DFT results

Formula, Case, Method, Remark, Result
the reaction CH2* → CH* + H* on Ir(211), -, harmonic transition-state theory on RPBE//rev-vdW-DF2, -, "log10 of the forward rate constant in s⁻¹ (200 °C) 7.5; log10 of the forward rate constant in s⁻¹ (300 °C) 8.4; log10 of the forward rate constant in s⁻¹ (400 °C) 9.1; log10 of the backward rate constant in s⁻¹ (300 °C, per site at unit coverages) 5.5"
reaction Rh(cod)* → Rh(cyclo[CCH2CH2CHCHCH2CH2CH])* + H* on Rh(211), "cod: 1,5-cyclooctadiene", harmonic transition-state theory on optB88-vdW//rev-vdW-DF2, the same calculation in rev-vdW-DF2 missed its lab check on barriers, "log10 of the forward rate constant in s⁻¹ (200 °C) 10.5; log10 of the forward rate constant in s⁻¹ (300 °C) 10.9; log10 of the forward rate constant in s⁻¹ (400 °C) 11.2; log10 of the backward rate constant in s⁻¹ (300 °C, per site at unit coverages) 8.9"
elementary step COH* → OH* + C* on the Si-terminated (111) surface of C54-TiSi2, -, harmonic transition-state theory on r2SCAN+rVV10//rev-vdW-DF2, the same calculation in rev-vdW-DF2 missed its lab check on barriers, log10 of the forward rate constant in s⁻¹ (200 °C) 9.7; log10 of the forward rate constant in s⁻¹ (300 °C) 10.2; log10 of the forward rate constant in s⁻¹ (400 °C) 10.6
dissociation of adsorbed CN into C and N adatoms on the Si-terminated CoSi2(111) surface, -, harmonic transition-state theory on r2SCAN+rVV10//rev-vdW-DF2, the same calculation in rev-vdW-DF2 missed its lab check on barriers; a much lower path may exist, log10 of the forward rate constant in s⁻¹ (200 °C) -13.8; log10 of the forward rate constant in s⁻¹ (300 °C) -9.2; log10 of the forward rate constant in s⁻¹ (400 °C) -6.0
*MoO(NH) → *Mo(OH)N on β-Mo2N(001) (Mo/N termination), -, harmonic transition-state theory on rev-vdW-DF2, this method missed its lab check on barriers, log10 of the forward rate constant in s⁻¹ (200 °C) -15.5; log10 of the forward rate constant in s⁻¹ (300 °C) -10.4; log10 of the forward rate constant in s⁻¹ (400 °C) -6.9; log10 of the backward rate constant in s⁻¹ (300 °C) -3.8
formation of CHNC* and H* from adsorbed CH2NC on (010)-oriented ScSi with Sc/Si surface termination (Miller indices for c < a < b), -, harmonic transition-state theory on optB88-vdW//rev-vdW-DF2, the same calculation in rev-vdW-DF2 missed its lab check on barriers, log10 of the forward rate constant in s⁻¹ (200 °C) 2.6; log10 of the forward rate constant in s⁻¹ (300 °C) 4.4; log10 of the forward rate constant in s⁻¹ (400 °C) 5.7
the reaction TaH(CH3)3Cl* + H* → Ta(CH3)3Cl* + H2* on Al-terminated Al3Ta(110), -, harmonic transition-state theory on optB88-vdW//rev-vdW-DF2, "the same calculation in rev-vdW-DF2 missed its lab check on barriers; the saddle is only one stage's, and another may be higher; DFT didn't follow the whole path", "log10 of the forward rate constant in s⁻¹ (200 °C, per site at unit coverages) 3.1; log10 of the forward rate constant in s⁻¹ (300 °C, per site at unit coverages) 4.9; log10 of the forward rate constant in s⁻¹ (400 °C, per site at unit coverages) 6.1; log10 of the backward rate constant in s⁻¹ (300 °C, per site at unit coverages) 1.4"
bond scission of adsorbed CH3N(CH3)CHC(CH2)O that gives CH3N(CH2)CHC(CH2)O* and H* on copper (111), -, harmonic transition-state theory on optB88-vdW//rev-vdW-DF2, the same calculation in rev-vdW-DF2 missed its lab check on barriers, "log10 of the forward rate constant in s⁻¹ (200 °C) 5.3; log10 of the forward rate constant in s⁻¹ (300 °C) 6.6; log10 of the forward rate constant in s⁻¹ (400 °C) 7.6; log10 of the backward rate constant in s⁻¹ (300 °C, per site at unit coverages) 10.6"
splitting of adsorbed cyclo[CH(SiCl3)CHCHCHCH] into surface-bound Cp and SiCl3 fragments on the PtSi(011) slab terminated by silicon (cell edges b < a < c), -, harmonic transition-state theory on optB88-vdW//rev-vdW-DF2, "the same calculation in rev-vdW-DF2 missed its lab check on barriers; only an estimate, as no saddle converged", "log10 of the forward rate constant in s⁻¹ (200 °C) -9.2; log10 of the forward rate constant in s⁻¹ (300 °C) -5.3; log10 of the forward rate constant in s⁻¹ (400 °C) -2.6; log10 of the backward rate constant in s⁻¹ (300 °C, per site at unit coverages) -5.5; log10 of the reaction probability per collision from the gas (300 °C) -5.8"
bond scission of adsorbed CH3NC(CH3)O that gives CH3NC(CH2)O* and H* on ruthenium (10-11), -, harmonic transition-state theory on optB88-vdW//rev-vdW-DF2, the same calculation in rev-vdW-DF2 missed its lab check on barriers, "log10 of the forward rate constant in s⁻¹ (200 °C) 7.5; log10 of the forward rate constant in s⁻¹ (300 °C) 8.4; log10 of the forward rate constant in s⁻¹ (400 °C) 9.1; log10 of the backward rate constant in s⁻¹ (300 °C, per site at unit coverages) 6.0"
reaction cyclo[C(CCH)CHCHCHCHCH]* → cyclo[C(CCH)CCHCHCHCH]* + H* on Mo(110) precovered with 10.7 O per nm², A = 1.12 nm², harmonic transition-state theory on optB88-vdW//rev-vdW-DF2, "the same calculation in rev-vdW-DF2 missed its lab check on clean surfaces' barriers; the layer rearranges into a higher form than its reference, and a lower one may exist; the layer has a lower arrangement that the search missed", log10 of the forward rate constant in s⁻¹ (200 °C) -1.3; log10 of the forward rate constant in s⁻¹ (300 °C) 1.2; log10 of the forward rate constant in s⁻¹ (400 °C) 3.0
dissociation step *CH3NC(CH3)NCH2 → *CH3CNCH3 + *CH2N on the Al-terminated (001) facet of theta-phase CuAl2, -, harmonic transition-state theory on optB88-vdW//rev-vdW-DF2, the same calculation in rev-vdW-DF2 missed its lab check on barriers, "log10 of the forward rate constant in s⁻¹ (200 °C) 3.9; log10 of the forward rate constant in s⁻¹ (300 °C) 5.4; log10 of the forward rate constant in s⁻¹ (400 °C) 6.5; log10 of the backward rate constant in s⁻¹ (300 °C, per site at unit coverages) 3.9; log10 of the reaction probability per collision from the gas (300 °C) 0.0"